Computed values

When LaTa2Fe9 (space group R-3m) is calculated with DFT (r2SCAN), the E_form is 0.04 eV atom⁻¹. When triclinic CoRe2O8·4H2O (space group P-1, No. 2) is calculated with r2SCAN+U+rVV10, the electron occupation of the 3d subshell per cobalt atom is 7.1, the barycentre of the filled part of the Co 3d band referenced to the valence band edge Ev is -2.01 eV, the electron occupation of the 5d subshell per rhenium atom is 3.9, the barycentre of the filled part of the Re 5d band referenced to the valence band edge Ev is -5.40 eV, the electron occupation of the 2p subshell per oxygen atom is 4.8 and the barycentre of the filled part of the O 2p band referenced to the valence band edge Ev is -3.56 eV.